Calculated properties

Te/Te-interfaced GaSe-type In2SeTe bilayer, atomic planes Se-In-In-Te-Te-In-In-Se from the bottom, sliding AbbA BccB to AbbA CaaC, sites lettered from the bottom, anions in capitals by HSE06-D3(BJ) on r²SCAN+rVV10 geometries (remark: not checked against measurements) → change in the electrostatic potential offset (upper vacuum plateau minus lower) 56.5 mV, switchable 2D polarisation (half the magnitude of the change in vertical dipole per unit area) 0.250 pC/m
a bilayer of HfSSe (S-Hf-Se from the bottom) on SnS2 sliding from AbC AcB to AbC BaC stacking, sites lettered from the bottom, anions in capitals, strained to a common lattice by HSE06-D3(BJ) on r²SCAN+rVV10 geometries (remark: not checked against measurements) → change in the electrostatic potential offset (upper vacuum plateau minus lower) -19.6 mV, switchable 2D polarisation (half the magnitude of the change in vertical dipole per unit area) 0.087 pC/m
a parallel bilayer of MgCl2 on GaS sliding from AbbA BcA to AbbA CaB stacking, sites lettered from the bottom, anions in capitals, strained to a common lattice by HSE06-D3(BJ) on r²SCAN+rVV10 geometries (remark: not checked against measurements) → change in the electrostatic potential offset (upper vacuum plateau minus lower) -9.2 mV, switchable 2D polarisation (half the magnitude of the change in vertical dipole per unit area) 0.041 pC/m